CsCoCl3·2H2O (space group Pcca, No. 54)
functional: r2SCAN+U
maximum phonon frequency: 3556 cm-1
maximum longitudinal phonon frequency at the Gamma point: 3556 cm-1
average phonon wavenumber: 738 cm-1
Debye temperature from the mean lattice vibrational frequency: 1416 K
largest phonon band gap: 1783 cm-1
E_ZPE: 137.3 meV/atom

Y5Ir3 (space group P4/ncc)
functional: DFT (r2SCAN)
maximum phonon frequency: 228 cm-1
average phonon wavenumber: 114 cm-1
Debye temperature from the mean lattice vibrational frequency: 220 K
largest phonon band gap: 0 cm-1
E_ZPE: 21.3 meV/atom
isochoric specific heat capacity (298 K): 0.190 J/g·K

ZnGa2GeN4 (space group I-42m, No. 121)
functional: DFT (r2SCAN)
maximum phonon frequency: 785 cm-1
maximum longitudinal phonon frequency at the Gamma point: 785 cm-1
average phonon wavenumber: 419 cm-1
Debye temperature from the mean lattice vibrational frequency: 805 K
largest phonon band gap: 138 cm-1
E_ZPE: 78.0 meV/atom

tin(IV) selenite (space group P2_1/c, No. 14)
functional: DFT (r2SCAN)
maximum phonon frequency: 898 cm-1
maximum longitudinal phonon frequency at the Gamma point: 896 cm-1
average phonon wavenumber: 372 cm-1
Debye temperature from the mean lattice vibrational frequency: 714 K
largest phonon band gap: 101 cm-1
E_ZPE: 69.2 meV/atom

α-chromium(III) oxide
functional: r2SCAN+U
maximum phonon frequency: 711 cm-1
maximum longitudinal phonon frequency at the Gamma point: 704 cm-1
average phonon wavenumber: 427 cm-1
Debye temperature from the mean lattice vibrational frequency: 819 K
largest phonon band gap: 39 cm-1
E_ZPE: 79.4 meV/atom
expt.: Debye temperature 600 K (measured at about half the Debye temperature)

Bi2Te2S (space group R3m)
functional: r2SCAN+rVV10
maximum phonon frequency: 216 cm-1
maximum longitudinal phonon frequency at the Gamma point: 216 cm-1
average phonon wavenumber: 101 cm-1
Debye temperature from the mean lattice vibrational frequency: 194 K
largest phonon band gap: 0 cm-1
E_ZPE: 18.8 meV/atom

dicalcium aluminate (space group Fmmm, No. 69)
functional: DFT (r2SCAN)
maximum phonon frequency: 905 cm-1
maximum longitudinal phonon frequency at the Gamma point: 905 cm-1
average phonon wavenumber: 403 cm-1
Debye temperature from the mean lattice vibrational frequency: 773 K
largest phonon band gap: 0 cm-1
E_ZPE: 74.9 meV/atom

NbPt3 (space group Pmmn, No. 59)
functional: DFT (r2SCAN)
maximum phonon frequency: 214 cm-1
average phonon wavenumber: 132 cm-1
Debye temperature from the mean lattice vibrational frequency: 253 K
largest phonon band gap: 0 cm-1
E_ZPE: 24.5 meV/atom
isochoric specific heat capacity (298 K): 0.142 J/g·K

ZnInGeAs3 (space group Cm, No. 8)
functional: r2SCAN+rVV10
remark: may be too low, without LO-TO splitting
maximum phonon frequency: 281 cm-1

SrRuVO6 (space group P3, No. 143)
functional: DFT (r2SCAN)
maximum phonon frequency: 764 cm-1
average phonon wavenumber: 365 cm-1
Debye temperature from the mean lattice vibrational frequency: 701 K
largest phonon band gap: 33 cm-1
E_ZPE: 68.0 meV/atom
isochoric specific heat capacity (298 K): 0.504 J/g·K

Cr3Pt (space group Pm-3n)
functional: DFT (r2SCAN)
maximum phonon frequency: 280 cm-1
average phonon wavenumber: 187 cm-1
Debye temperature from the mean lattice vibrational frequency: 359 K
largest phonon band gap: 18 cm-1
E_ZPE: 34.8 meV/atom
isochoric specific heat capacity (298 K): 0.264 J/g·K

AgVP2S6 (space group P2/c, No. 13)
functional: r2SCAN+rVV10
maximum phonon frequency: 654 cm-1
average phonon wavenumber: 255 cm-1
Debye temperature from the mean lattice vibrational frequency: 490 K
largest phonon band gap: 76 cm-1
E_ZPE: 47.5 meV/atom
isochoric specific heat capacity (298 K): 0.516 J/g·K

C2HN3 (space group Cmc21)
functional: DFT (r2SCAN)
maximum phonon frequency: 3335 cm-1
maximum longitudinal phonon frequency at the Gamma point: 3335 cm-1
average phonon wavenumber: 1008 cm-1
Debye temperature from the mean lattice vibrational frequency: 1935 K
largest phonon band gap: 1577 cm-1
E_ZPE: 187.6 meV/atom

Sb2F7 (space group P21/m)
functional: r2SCAN+rVV10
maximum phonon frequency: 686 cm-1
maximum longitudinal phonon frequency at the Gamma point: 686 cm-1
average phonon wavenumber: 264 cm-1
Debye temperature from the mean lattice vibrational frequency: 507 K
largest phonon band gap: 15 cm-1
E_ZPE: 49.1 meV/atom

strontium tetraphosphate (space group P-1, No. 2)
functional: DFT (r2SCAN)
maximum phonon frequency: 1280 cm-1
maximum longitudinal phonon frequency at the Gamma point: 1280 cm-1
average phonon wavenumber: 479 cm-1
Debye temperature from the mean lattice vibrational frequency: 919 K
largest phonon band gap: 125 cm-1
E_ZPE: 89.1 meV/atom

ordered Cs2.5Na0.5Bi (space group P6_3/mmc, No. 194)
functional: r2SCAN+rVV10
remark: has imaginary modes; may be too low, without LO-TO splitting
maximum phonon frequency: 237 cm-1

SrIrCl6 (space group C2/c, No. 15)
functional: r2SCAN+rVV10
remark: may be too low, without LO-TO splitting
maximum phonon frequency: 356 cm-1

BSF (space group P21/m)
functional: r2SCAN+rVV10
maximum phonon frequency: 1304 cm-1
maximum longitudinal phonon frequency at the Gamma point: 1276 cm-1
average phonon wavenumber: 445 cm-1
Debye temperature from the mean lattice vibrational frequency: 854 K
largest phonon band gap: 412 cm-1
E_ZPE: 82.8 meV/atom

ScCrS3 (space group R-3, No. 148)
functional: DFT (r2SCAN)
maximum phonon frequency: 392 cm-1
maximum longitudinal phonon frequency at the Gamma point: 375 cm-1
average phonon wavenumber: 237 cm-1
Debye temperature from the mean lattice vibrational frequency: 455 K
largest phonon band gap: 0 cm-1
E_ZPE: 44.1 meV/atom

YPt2In (space group P6_3/mmc, No. 194)
functional: DFT (r2SCAN)
maximum phonon frequency: 185 cm-1
average phonon wavenumber: 113 cm-1
Debye temperature from the mean lattice vibrational frequency: 216 K
largest phonon band gap: 20 cm-1
E_ZPE: 20.9 meV/atom
isochoric specific heat capacity (298 K): 0.163 J/g·K

CaLa4Si3O13 (space group P6_3, No. 173)
functional: DFT (r2SCAN)
maximum phonon frequency: 1014 cm-1
average phonon wavenumber: 395 cm-1
Debye temperature from the mean lattice vibrational frequency: 758 K
largest phonon band gap: 281 cm-1
E_ZPE: 73.5 meV/atom
isochoric specific heat capacity (298 K): 0.431 J/g·K

Li2B3O4F3 (space group P2_12_12_1, No. 19)
functional: DFT (r2SCAN)
maximum phonon frequency: 1492 cm-1
average phonon wavenumber: 574 cm-1
Debye temperature from the mean lattice vibrational frequency: 1101 K
largest phonon band gap: 112 cm-1
E_ZPE: 106.7 meV/atom
isochoric specific heat capacity (298 K): 1.04 J/g·K

KAgNpS3 (space group Cmcm, No. 63)
functional: DFT (r2SCAN)
maximum phonon frequency: 295 cm-1
average phonon wavenumber: 159 cm-1
Debye temperature from the mean lattice vibrational frequency: 305 K
largest phonon band gap: 39 cm-1
E_ZPE: 29.6 meV/atom
isochoric specific heat capacity (298 K): 0.293 J/g·K

In4GeS3 (space group I4/mmm, No. 139)
functional: DFT (r2SCAN)
maximum phonon frequency: 213 cm-1
average phonon wavenumber: 125 cm-1
Debye temperature from the mean lattice vibrational frequency: 241 K
largest phonon band gap: 0 cm-1
E_ZPE: 23.3 meV/atom
isochoric specific heat capacity (298 K): 0.307 J/g·K